Computed values

Sn_Bi in monoclinic PtPd4Bi (space group #12) (1 in 6) was studied in hybrid DFT (HSE06), where its density of states within about 0.4 eV of the Fermi level equals 0.499 states/eV per atom.

Within hybrid DFT (HSE06), orthorhombic MnFe2Co3 (space group #65) (remark: doubtful: it includes the strain energy of another functional's geometry) is found to have a formation energy of -0.08 eV per atom.

The (10-10) facet of hexagonal Hf5In (space group #189) (18.8 Å film) was studied in DFT-PBEsol, where its surface energy equals 2.25 J/m².

Within DFT (r2SCAN), Vac_Pt[0] (site 2 of 4) in tetragonal Mg2Pt9Sb (space group #123) (24-atom cell, from the pure elements) is found to have a formation energy of 1.44 eV.

Within DFT (r2SCAN), tetragonal Pt2NiAl3 (space group #123) is found to have a lattice constant a of 2.996 Å, a lattice constant c of 9.049 Å, a density of 10.83 g/cm³, a mean distance to the nearest neighbour of 2.580 Å and a mean distance from Pt to its 14 nearest neighbours of 2.803 Å.

The (11-20) facet of hexagonal FeCo7 (space group #187) (4.9 Å film) was studied in HISS, where its magnetic moment equals 2.12 μB per atom.

Ti_Nb in tetragonal Ta2NbW5 (space group #115) (1 in 4) was studied in r²SCAN+SOC, where its density of states within about 0.4 eV of the Fermi level equals 0.590 states/eV per atom.

Within DFT (r2SCAN), tetragonal Ta3Mo (space group #129) is found to have a lattice constant a of 3.241 Å and a lattice constant c of 13.18 Å.

The (11-20) surface of CdInSbSe (space group R3m) (9.0 Å film) was studied in hybrid DFT (HSE06), where its electron affinity equals 3.75 eV.

Within hybrid DFT (HSE06), the (100) surface of InAlSe2 (space group I4/mcm) (8.1 Å film) (remark: doubtful) is found to have a density of states within about 0.2 eV of the Fermi level of 0.079 states/eV per atom.

Within r²SCAN+D3(BJ), a free-standing 2D crystal of monoclinic HfTiV2Se8 (space group #12) (1 layer) is found to have a cleavage energy of 0.42 J/m².

Within DFT (r2SCAN), the (111) surface of Y2Ni6B (space group Fm-3m) (13.4 Å film) (remark: doubtful: the average over energy may be far from the value at the Fermi level itself, and can even change the other way) is found to have a density of states within about 0.2 eV of the Fermi level of 0.490 states/eV per atom.

Within PBEsol+DMFT, the (001) facet of clinopyroxene manganese metagermanate (10.3 Å film) (remark: not the ground state) is found to have a largest lasting moment of a d shell in the paramagnet of 4.878 μB and a largest instantaneous moment of a d shell of 4.891 μB.

Within hybrid DFT (HSE06), the (010) facet of monoclinic YHf5N6 (space group #12) (14.5 Å film) (remark: doubtful: it includes the strain energy of another functional's geometry) is found to have a surface energy of 3.18 J/m².

Within hybrid DFT (HSE06), S substituting for Te (next to 3 Ga) in InGa3Se4Te2 (space group Cm) (16.7% S) is found to have a lattice constant a of 13.25 Å, a lattice constant b of 4.020 Å, a lattice constant c of 11.87 Å, a mean distance from the doped site to its 3 nearest neighbours of 2.360 Å and a change in volume per atom of -2.074 %.

The (11-20) surface of Rb2YScS4 (space group P-3m1) (3.9 Å film) was studied in r²SCAN+D3(BJ)-ATM, where its ionization energy equals 5.38 eV.

Within DFT-PBEsol, Vac_Ga[0] in rhombohedral GaAl3P2As2 (space group #160) (32-atom cell, from the pure elements) (remark: doubtful) is found to have a formation energy of 4.33 eV.

Within hybrid DFT (HSE06), the (100) facet of tetragonal ordered Cd0.5Hg0.5S (space group #115) (10.4 Å film) is found to have a surface energy of 0.31 J/m².

cubic ScFeIrRh (space group #216) was studied in PET-OMat-S (machine-learned potential), where its volume equals 15.3 Å³ per atom.

Within PBEsol+DMFT, the (110) facet of cubic TiIrPdCu (space group #216) (4.3 Å film) is found to have a largest lasting moment of a d shell in the paramagnet of 0.121 μB, a largest instantaneous moment of a d shell of 1.548 μB and a mass enhancement of the quasiparticles of 1.078.

Within PET-OMAD-S (machine-learned potential), Vac_Zn[0] (14-fold site) in rhombohedral Au3AgZn4 (space group #166) (32-atom cell, from the pure elements) is found to have a formation energy of 0.83 eV.

The (001) facet of orthorhombic Ti5VIr6 (space group #71) (6.1 Å film) was studied in DFT (r2SCAN), where its density of states within about 0.2 eV of the Fermi level equals 0.855 states/eV per atom.

rhombohedral CaZn2TeO6 (space group #146) was studied in DFT-PBEsol, where its hole mass (harmonic mean over directions) equals 3.330 m_e, its shear modulus (Hill average) equals 52.42 GPa, its Young's modulus (Hill average) equals 139.6 GPa, its elastic constant C11 equals 234.1 GPa, its elastic constant C12 equals 123.0 GPa and its elastic constant C13 equals 86.47 GPa.

A neutral Cd vacancy (site 1 of 2) in Mg2Cd2S3Te (space group R3m) (32-atom cell) was studied in DFT (r2SCAN) (remark: doubtful), where its net spin moment of the cell equals 0.301 μB and its largest spin moment on one atom equals 0.144 μB.

The (110) surface of Rh3Pd (space group P4/mmm) (3.8 Å film) was studied in GAM, where its work function equals 4.87 eV.

Experimentally, bulk ZrSi (B27, Pnma) has a band gap of 0 eV (metallic, no gap). Within HSE03, the (110) surface of α-ZrSi (space group Pnma) (5.0 Å film) is found to have a calculated band gap of 0.00 eV.

3R-Y2Ni7 was studied in MACE-MPA-0 (machine-learned potential), where its formation energy equals -0.37 eV per atom.

Within r²SCAN+SOC, the (100) surface of Y4AsTe3 (space group I4/mmm) (6.0 Å film) (remark: doubtful: it includes the strain energy of another functional's geometry) is found to have a surface energy of 0.41 J/m².

Sb_Te (site 2 of 2) in orthorhombic ordered BaSe0.25Te0.75 (space group #47) (1 in 12) was studied in TM, where its net spin moment of the cell equals 1 μB and its largest spin moment on one atom equals 0.269 μB.

A free-standing 2D crystal of trigonal Sn2PtSe6 (space group #162) (4 layers) was studied in hybrid DFT (HSE06), where its calculated smallest direct gap equals 1.815 eV.

The (100) facet of tetragonal Na2LiPSe4 (space group #82) (14.2 Å film) was studied in r²SCAN+D3(BJ), where its calculated smallest direct gap equals 1.938 eV.

Ni_Pt in cubic LaPt4Zn (space group #216) (1 in 16) was studied in DFT (r2SCAN), where its lattice constant a equals 7.595 Å, its mean distance from the doped site to its 6 nearest neighbours equals 2.555 Å and its change in volume per atom equals -0.776 %.